Simulation summary

KCr2F6 [P-1] / r2SCAN+U / magnetic moment 0.00 μB per atom
NaAg(NO2)2 [Cm] / DFT-HSE06 / theoretical least direct gap 3.72 eV
LaMnCoGe2 [P4/nmm] / DFT-r2SCAN / formation energy -0.60 eV per atom
Na4Si5N8 [C2] / DFT-HSE06 / theoretical least direct gap 5.05 eV / density 3.09 g/cm³